Computed values

zircon-type HfSiO$_4$, (P$_\text{Si}$–Al$_\text{Si}$) defect complex, lowest-energy configuration for each charge state by DD-r2SCAN (remark: not checked against measurements) -> algebraically smallest eigenvalue of P$_{ij}$, the elastic dipole tensor, in the 0 charge state (positive if the crystal expands) 3.6 eV, intermediate principal elastic dipole component, charge 0 (sign convention: positive = expansive) 3.6 eV, elastic dipole tensor, max. principal value (q = 0, > 0 for expansion) 6.4 eV
ordered Mg$_{0.5}$Zn$_{0.5}$Se (space group No. 115), F$_\text{Se}$ defect, ordered alloy, elemental reference states for all atomic chemical potentials by r2SCAN+rVV10 with HSE06 band edges (remark: not checked against measurements) -> formation energy for E$_F$ in the middle of the band gap -2.32 eV, ground-state defect charge for E$_F$ − E$_V$ = E$_g$/2 1 e
low-density a-InGaZnO$_4$ model with ρ = 5.53 g·cm⁻³, Zn atom (bonded to 3 O; 3.89 Å from the defect) at an O vacancy holding one H (charge -1; as H on metal; the missing O was bonded to 1 Ga and 2 Zn; nearest metals Zn at 1.2 Å, Zn at 1.8 Å, Ga at 1.9 Å, Zn at 3.3 Å and Ga at 3.8 Å) by r2SCAN (remark: such values missed their lab check; a learned potential made the glass; it may ionize in a larger cell; metals trap two of the electrons, and in HSE06 such forms are almost never as stable as charge +1) -> ⁶⁷Zn quadrupole coupling C_Q (eQV_zz/h) 54.5 MHz, asymmetry parameter η of the electric field gradient tensor 0.76
normal Si-Si bond in the near-interface region of SiO$_2$ on (001)-oriented Si (model 2), 1.9 Å into the Si from interface 1, total charge 0, reaction: Si-Si + HF → Si-F + H-Si by RPBE (remark: one path at one site in one model; an end point may not be fully relaxed; the reactants have a lower arrangement; not checked against measurements) -> IS energy referenced to the separated reactants, neutral site and gas-phase HF 0.45 eV
interstitial O near the interface of amorphous HfO2 on amorphous In2O3, 1.0 Å into the amorphous In2O3 from interface 1, bonded to 1 Hf + 2 In at charge +2, bonded to 2 Hf + 2 In at charge -2 by TASK (remark: one site in one model; the defect moves or rebonds away from this site; not converged with the cell's size; the same calculation in HSE06 missed its lab check) -> defect effective U parameter centered on charge state +1 -0.65 eV
amorphous In-Ga-Zn oxide (In:Ga:Zn = 1:2:1), 10 non-hydroxyl O atoms (those within 4 Å of the defect) at interstitial H (charge +1; as a hydroxyl; nearest metals Zn at 2.4 Å, Ga at 2.4 Å, In at 2.6 Å, In at 2.6 Å and In at 2.7 Å) by r2SCAN (remark: not checked against measurements; a learned potential made the glass; without the cell's charged background, about 0.2 eV higher per unit of positive charge) -> mean O 1s binding energy shift in the initial-state approximation, relative to the same atoms without the defect 0.21 eV
MgO (space group No. 225), (H$_\text{i}$–Ga$_\text{Mg}$) defect complex, charge -1, spin 1/2, about C3v symmetry, nucleus: Mg with 1 H at 1.84 Å and 6 O at 2.11 to 2.25 Å, 2.88 Å from the atom with the most spin, mean of 3 alike by PBEsol on HSE06 geometries (remark: this charge is never the stable one) -> e²qQ/h for ²⁵Mg -3.11 MHz, spin-up minus spin-down electron count in the atom's Voronoi cell 0.004 electrons
Ti_Ni substitution at the Σ3 (111)[1$\bar{1}$0] STGB in CsCl-type NiAl, solute coverage of 1.76 nm⁻² by LAK + Landauer transport (remark: the same calculation in r2SCAN missed its lab check on pure metals' clean boundaries; may not be converged) -> Δγ$_{GB}$ (specific resistance change from the clean GB) 0.532 fΩ m², RA product 1.25 fΩ m², mean reflection coefficient for electrons 57.4 %, areal Landauer conductance 0.4593 ×10¹⁵ S/m²
Au (space group No. 225), Ti diffusing by the vacancy mechanism, on the Au sublattice, in a pair with one Au vacancy by PBEsol on r2SCAN geometries (remark: not checked against measurements; a moment differs between the k-meshes) -> solute–vacancy binding enthalpy at 0 K (positive when the pair is bound) 0.01 eV
shorted FeCAP made of (001)-oriented Pca21 Hf$_{0.5}$Zr$_{0.5}$O$_2$ and (111)-oriented, titanium-terminated TiN electrodes, 8 cation planes thick, ordered alloy, rock-salt TiN strained to fit the film, abrupt single-domain model, polarization counted from cubic fluorite, with Sc in place of all the outermost cations and 1/2 O removed for each outermost cation at its top interface, polarized away from the top interface by RPBE on r2SCAN+rVV10 geometries (remark: not checked against measurements; the film became distorted at an interface) -> electric field in the film perpendicular to the interfaces (positive in the polarisation direction) -8.7 MV/cm
wurtzite ZnO (space group No. 186), (Al$_\text{Zn}$–Ag$_\text{Zn}$) defect complex, charge +1, spin 1/2, about C1 symmetry, nucleus: O with 3 Zn at 1.97 to 1.99 Å and 1 Ag at 2.12 Å, 2.12 Å from the atom with the most spin by HSE06 -> isotropic part of the ¹⁷O hyperfine tensor -50.5 MHz, uniaxial hyperfine constant b of the oxygen-17 nucleus (A∥ = a + 2b) -44.4 MHz, quadrupolar coupling constant χ of oxygen-17 -4.78 MHz, η$_Q$ 0.05, spin-up minus spin-down electron count in the atom's Voronoi cell 0.268 electrons, l = 0 projected spin population in the atom's PAW sphere 0.008 electrons
monoclinic (P21/c) HfO2 with Al on 3.12% of the cation sites and V on 3.12% of the cation sites, stress-free, one quasi-random Hf30AlVO64 cell by PBEsol (remark: not checked against measurements) -> total energy relative to the ferroelectric orthorhombic phase (Pca21) -61.5 meV per formula unit
bare Cu2O(111), reaction ZnEt2 → ZnEt* + Et* (dissociative adsorption), periodic cell with a 1.24 nm² cross section by HSE06-D3(BJ)//r2SCAN+rVV10 (remark: r2SCAN+rVV10 missed its lab check on barriers; the reference surface relaxed to a lower form) -> activation energy from the adsorbed state 0.36 eV, energy of the transition state with respect to the infinitely separated reactants -1.67 eV, reverse barrier 0.13 eV
C substituting for O, with H added, near the a-HfO$_2$/a-InGa$_3$Zn$_2$O$_8$ interface, z = 1.9 Å into amorphous InGa$_3$Zn$_2$O$_8$, with z = 0 at interface 1 by HSE06 (remark: one site in one model; one charge is only metastable; the glass itself may hold the carrier; the passivant doesn't stay bonded at the defect; includes a wider rearrangement of the stack; its depth differs with its charge; this method missed its lab check) -> (+5/-1) charge transition level above the a-InGa$_3$Zn$_2$O$_8$ VBM 3.26 eV
a-In-Zn-O (cation ratio In:Zn = 5:1), O atom (bonded to 4 In at 2.12 to 2.62 Å), defect-free, melt-quenched sample 3 by HSE06 on r2SCAN geometries (remark: such values missed their lab check; a learned potential made the glass) -> ¹⁷O C_Q 3.93 MHz
2×1-reconstructed Ge(100) with OH and H sharing each dimer and no alternation of the OH side along the row, reaction O-H* + SiH2Cl2 → O-SiH2Cl* + HCl (first ligand exchange), 1.28 nm² slab cell by transition-state theory on ωB97M-V//r2SCAN+rVV10 (remark: r2SCAN+rVV10 missed its lab check on barriers) -> log10 of the gas-surface reaction rate in s⁻¹ per free site at a reactant gas pressure of 1 Torr and 100 °C 4.3, log10 of the gas-surface reaction rate in s⁻¹ per free site at a reactant gas pressure of 1 Torr and 200 °C 3.5, log10 of the gas-surface reaction rate in s⁻¹ per free site at a reactant gas pressure of 1 Torr and 300 °C 3.0, log10 of the gas-surface reaction rate in s⁻¹ per free site at a reactant gas pressure of 1 Torr and 400 °C 2.7, log10 of the rate constant in s⁻¹ from the adsorbed state at 100 °C 9.9, log10 of the rate constant in s⁻¹ from the adsorbed state at 200 °C 10.5
(101)-oriented alpha-cristobalite SiO$_2$ with 4.9 Q3 Si-OH surface sites per nm², band of the Si-O stretch of O bonded to Hf and Si (mixed with the Hf-O stretch of O bonded to Hf and Si; one mode per cell) at the reacting site after the step O-H* + Hf(MeCp)2Me(OMe) → O-Hf(MeCp)Me(OMe)* + MeCpH, lateral cell size 1.6 nm² by rev-vdW-DF2 (remark: not checked against measurements; the product may have lower forms) -> IR intensity per cell with the field normal to the surface 390 km/mol
Ta (space group No. 136), dissolved Fe by optB86b-vdW on r2SCAN geometries (remark: the same calculation in r2SCAN missed its lab check) -> equilibrium interstitial diffusion activation energy Q, measured from its lowest-energy site 2.69 eV
GaAs (111)B (clean, 2x2 reconstruction), reaction AsH2C(CH3)3(g) → AsHC(CH3)3* + H* (dissociative adsorption) at two atoms of one trimer (bare As and bare As), 1.66 nm² slab cell by transition-state theory on rev-vdW-DF2//r2SCAN+rVV10 (remark: r2SCAN+rVV10 missed its lab check on barriers) -> log10 of the rate constant in s⁻¹ from the adsorbed state at 400 °C -0.2, log10 of the rate constant in s⁻¹ from the adsorbed state at 550 °C 2.1, log10 of the rate constant in s⁻¹ from the adsorbed state at 700 °C 3.7
alpha-Al2O3 (space group R-3c), Bi on Al's site, charge +1, spin 1/2, about C3 symmetry, nucleus: Al with 6 O at 1.80 to 1.98 Å, 2.96 Å from the atom with the most spin, mean of 3 alike by r2SCAN on HSE06 geometries -> e²qQ/h of ²⁷Al -3.52 MHz, spin-up minus spin-down electron count in the atom's Voronoi cell -0.002 electrons
interstitially incorporated Ge in H-containing amorphous SiBCN (8% H), E$_F$ halfway between the valence and conduction band edges by PBEsol on r2SCAN geometries (remark: not checked against measurements; the glass is a bond-switching model; no lower charge was tried; the guest binds to a flaw of the glass in some cells; this method may prefer other sites) -> stable charge state q 0.00 e
bare (110)-oriented molybdenum surface, C atom (bonded to O and Co, and to 3 Mo of the surface; one of 2 alike) of intact adsorbed Co(CO)3(NO), surface concentration Γ = 0.89 nm⁻² by r2SCAN ΔSCF on r2SCAN+rVV10 geometries (remark: not checked against measurements) -> C 1s CLS with the bare substrate's work function added, vs. gaseous Co(CO)$_3$(NO) (C site bonded to O and Co) -4.52 eV, initial-state part of the C 1s shift (relative to C bonded to O and Co in gaseous Co(CO)3(NO), after adding the adsorbate-free surface's work function) -0.62 eV, final-state (screening) part of the C 1s shift (relative to C bonded to O and Co in gaseous Co(CO)3(NO), after adding the adsorbate-free surface's work function) -3.90 eV
a-Ga-Zn-O (cation ratio Ga:Zn = 5:1), Ga atom (bonded to 5 O; to 6 O without the defect; 2.39 Å from the defect) at interstitial H (charge -1; as a hydroxyl; nearest metals Zn at 2.3 Å, Ga at 2.3 Å, Ga at 2.4 Å, Ga at 2.7 Å and Ga at 3.0 Å) by r2SCAN (remark: such values missed their lab check; a learned potential made the glass; metals trap two of the electrons; includes a lasting rearrangement of the glass) -> gallium-71 quadrupolar coupling C_Q -16.6 MHz, asymmetry parameter η of the electric field gradient tensor 0.39
bare (111)-oriented iridium surface, Cl atom (in Cl4W; bonded to W, and to Ir of the surface; one of 3 alike) of the adsorbed product of the step WCl5 → WCl4* + Cl*, surface concentration Γ = 0.98 nm⁻² by PBEsol ΔSCF on r2SCAN+rVV10 geometries (remark: not checked against measurements; the product may have lower forms) -> Cl 2p3/2 BE shift (after adding the work function of the surface without adsorbates, reference: Cl attached to H in HCl vapor) -3.00 eV
gas-phase ion-pair formation e⁻ + PtCl2(PMe3) → PtCl2⁻ + PMe3⁺ + e⁻ by r2SCAN-D4//ωB97X-D3(BJ) (remark: not checked against measurements) -> thermochemical onset at 0 K 7.23 eV
a-Ga-Zn-O (cation ratio Ga:Zn = 2:1), O atom (bonded to 2 Ga and 1 Zn; 3.64 Å from the defect) at an O vacancy (charge +2; the missing O was bonded to 2 Ga and 1 Zn; nearest metals Zn at 1.9 Å, Ga at 1.9 Å, Ga at 3.0 Å, Zn at 3.3 Å and Ga at 3.5 Å) by HSE06 on r2SCAN geometries (remark: such values missed their lab check; a learned potential made the glass) -> ¹⁷O C_Q 5.42 MHz
cleavage of the Hf-N bond by aqueous F⁻ in the HfF$_3$-NHHf(OH)$_3$ cluster model of an oxidized Hf nitride surface, pathway with the entering group first bound to the metal, at 1 M etchant with 3 more explicit waters by ωB97M-V/C-PCM//B3LYP-D4 (remark: this method missed its lab check; includes the metal's uptake of water; the metal may hold too few waters; forms with a further bridge, which can be much lower, were left out) -> Gibbs free energy of the reactant complex relative to the separated reactants at 25 °C -217.3 kJ mol⁻¹, free energy of the Hf–F bond-forming transition state TS1 relative to the isolated reactants at 25 °C -202.6 kJ mol⁻¹, ΔG of the intermediate vs. separated reactants (bond intact, new ligand other than H2O on the metal, 25 °C) -309.5 kJ mol⁻¹, free energy of the second transition state (Hf–N bond breaking) relative to the isolated reactants at 25 °C -194.5 kJ mol⁻¹, Gibbs free energy change from the separated reactants to the product complex at 25 °C -314.1 kJ mol⁻¹
ZnO (hexagonal, P63mc) with 6.25% Tl occupancy on the Zn site (2.6×10²¹ cm⁻³), without spin-orbit coupling, periodic arrangement of neutral dopant atoms, undoped bulk r2SCAN cell dimensions by r2SCAN (remark: the same calculation in HSE06 missed its lab check) -> c-axis electron conductivity mass of the pristine host under equivalent rigid-band n-type doping 0.570 mₑ, optical mass tensor component normal to c for undoped host bands rigidly filled to the same electron density 0.592 mₑ
a-In-Ga-O (cation ratio In:Ga = 1:1), O atom (bonded to 2 In and 2 Ga; 2.67 Å from the defect) at an O vacancy holding two H (charge 0; as two H on metals; the missing O was bonded to 3 Ga; nearest metals Ga at 1.6 Å, Ga at 2.1 Å, Ga at 2.4 Å, In at 3.3 Å and Ga at 3.4 Å) by r2SCAN (remark: such values missed their lab check; a learned potential made the glass; includes a lasting rearrangement of the glass) -> ¹⁷O C_Q 2.86 MHz, asymmetry parameter η of the electric field gradient tensor 0.23
TiN(001)/m-ZrO$_2$(010)/TiN(001) stack with 5.5 extra O atoms per nm², N atom (bonded to 4 Ti at 1.91 to 2.35 Å and 1 La at 2.35 Å; bonded to the added La; 0.3 Å into the electrode from the electrode's outer plane) at La on Ti's site (0.6 Å outside the electrode's outer plane) in a stack by r2SCAN (remark: one small model of the interface) -> nitrogen net charge from Bader partitioning of the ground-state density -1.58 e
clean ZnS(110) in the B3 (zinc-blende) structure, etch step *SH + *SH → *S + H2S(g) (H2S forming from SH and a neighbouring SH; once the site has reacted with 2 HF), lateral cell area of 1.22 nm² by RPBE//r2SCAN+rVV10 (remark: not checked against measurements) -> E$_{des}$(product) 0.23 eV
HfO$_2$/SiO$_2$ on s-Si$_{0.75}$Ge$_{0.25}$(001) (pseudomorphic to Si), O atom (bonded to 2 Si at 1.64 Å with an angle of 138°; 2.5 Å from the defect's centre; 0.1 Å into the Si0.75Ge0.25 from the Si0.75Ge0.25/SiO2 interface at the channel's lower face) at interstitial H (charge 0; spin moment 1 μB; 1.4 Å into the amorphous SiO2 from the Si0.75Ge0.25/SiO2 interface at the channel's lower face) in a stack by r2SCAN ΔSCF on HSE06 geometries (remark: atoms' shifts narrowly missed their lab check; one small model of the interface; the alloy is an ordered stand-in; the mean of any spin-split line) -> XPS binding-energy shift of O 1s from the same atom's defect-free value 0.02 eV